We ran r2SCAN + Landauer transport on the MnP-type NiSi (110) twin boundary with Sn in place of Si (solute coverage 2.94 atoms/nm²) (remark: this method missed its lab check on pure metals' clean boundaries; may not be converged) and found that its ΔRA relative to the clean boundary is 0.26 fΩ m², its AR is 1.44 fΩ m², its mean electron reflectivity is 46.5 % and its Landauer conductance divided by cross-sectional area is 0.3238 ×10¹⁵ S/m².